Zr at the Rh/TiN coincidence phase boundary with (111) planes facing each other and Ti-terminated TiN, most favorable segregation site, 1 solute per 1.00 nm², supercell with 16:13 surface cells, rotation angle 13.9°, in-plane strains in TiN of -0.4% and -0.4%; r2SCAN (remark: an idealized interface, with no sites tried inside the TiN); distance between the zirconium solute and its closest rhodium neighbor: 2.69 Å; net atomic charge of the Zr solute (Bader): 1.71 e; m_Hirshfeld of the Zr solute: 0.00 μ_B; Voronoi volume of the Zr solute: 14.5 Å^3